Computed values

Mg2CdZnTe4 (magnesium cadmium zinc telluride) (Pmm2) | hybrid DFT (HSE06) | maximum zone-centre phonon frequency ω_max of the modelled cell 263.9 cm^-1 | mixing energy relative to Cd3ZnTe4 and Mg3ZnTe4 in the Pmm2 structure 1.348 meV atom⁻¹
MgCdSe2 (I41/amd) | DFT (LDA) | maximum zone-centre phonon frequency ω_max of the modelled cell 225.4 cm^-1
ZnSrAsH (P3m1) | PET-OMAD-S (machine-learned potential) | maximum zone-centre phonon frequency ω_max of the modelled cell 1182 cm^-1
chalcopyrite MgSiSb2 | AM05 | maximum zone-centre phonon frequency ω_max of the modelled cell 335.5 cm^-1
CaPAs (P21/m) | MACE-MPA-0 (machine-learned potential) | maximum zone-centre phonon frequency ω_max of the modelled cell 319.5 cm^-1
CsRbMg2Bi2 (P4mm) | hybrid DFT (HSE06) | maximum zone-centre phonon frequency ω_max of the modelled cell 243.1 cm^-1 | mixing energy relative to CsMgBi and RbMgBi in the P4/nmm structure 2.802 meV atom⁻¹
ZnCu2SiSeSTe2 (Cm) | hybrid DFT (HSE06) | maximum zone-centre phonon frequency ω_max of the modelled cell 442.4 cm^-1 | mixing energy relative to Cu2ZnSiS2Te2 and Cu2ZnSiSe2Te2 in the Fmm2 structure -1.030 meV atom⁻¹
Sn3Te2I2 (C2/m) | DFT (r2SCAN) | maximum zone-centre phonon frequency ω_max of the modelled cell 136.7 cm^-1
GaOCl (Pmmn) | r²SCAN+D3(BJ) | maximum zone-centre phonon frequency ω_max of the modelled cell 746.0 cm^-1
η-Mn3N2 (I4/mmm), +3% biaxial strain in the (001) plane | PET-OMat-S (machine-learned potential) | maximum zone-centre phonon frequency ω_max of the modelled cell 553.4 cm^-1 | strain energy 15.42 meV atom⁻¹ | mean biaxial stress (tension positive) 7.447 GPa
SnClI (C2/m) | r²SCAN+rVV10 | maximum zone-centre phonon frequency ω_max of the modelled cell 217.9 cm^-1
ZnAg2SiS2TeSe (Cm) | rev-vdW-DF2 | maximum zone-centre phonon frequency ω_max of the modelled cell 436.4 cm^-1
Al3GaP4 (aluminum gallium phosphide) (Amm2) | DFT (r2SCAN) | maximum zone-centre phonon frequency ω_max of the modelled cell 464.0 cm^-1 | mixing energy relative to AlP and GaP in the P42/mnm structure 3.293 meV atom⁻¹
LaYCu2O6 (R32) | HSEsol | maximum zone-centre phonon frequency ω_max of the modelled cell 628.9 cm^-1
spinel Ga2CdO4 (Fd-3m) | DFT (r2SCAN) | maximum zone-centre phonon frequency ω_max of the modelled cell 719.8 cm^-1
ScN (scandium nitride) (P42/mnm) | DFT (PBEsol) | maximum zone-centre phonon frequency ω_max of the modelled cell 652.0 cm^-1
Sc2NiSiO6 (R-3) | hybrid DFT (HSE06) | maximum zone-centre phonon frequency ω_max of the modelled cell 772.5 cm^-1 | largest local spin magnetic moment μ_spin 1.744 μ_B
TlNa2KBrCl3 (Pm) | hybrid DFT (HSE06) | maximum zone-centre phonon frequency ω_max of the modelled cell 165.6 cm^-1 | mixing energy relative to KNa2TlCl4 and KNa2TlBr4 in the P2/m structure 3.169 meV atom⁻¹
RbKNb2O6 (rubidium potassium niobium oxide) (I4mm) | DFT (PBEsol) | maximum zone-centre phonon frequency ω_max of the modelled cell 868.5 cm^-1
Na4BrCl3 (Amm2) | DFT (r2SCAN) | maximum zone-centre phonon frequency ω_max of the modelled cell 216.7 cm^-1
HgSe (mercury selenide) (P42/mnm) | PBEsol+D3 | maximum zone-centre phonon frequency ω_max of the modelled cell 209.9 cm^-1
ZnHg3Se4 (zinc mercury selenide) (Amm2) | DFT (r2SCAN) | maximum zone-centre phonon frequency ω_max of the modelled cell 193.2 cm^-1 | mixing energy relative to HgSe and ZnSe in the P42/mnm structure 19.46 meV atom⁻¹
GaIn2P2As (C2) | hybrid DFT (HSE06) | maximum zone-centre phonon frequency ω_max of the modelled cell 347.9 cm^-1 | mixing energy relative to Ga3P2As and In3P2As in the C222 structure 13.07 meV atom⁻¹
Pt4In7Sn intermetallic (P-43m) | DFT (r2SCAN) | maximum zone-centre phonon frequency ω_max of the modelled cell 167.7 cm^-1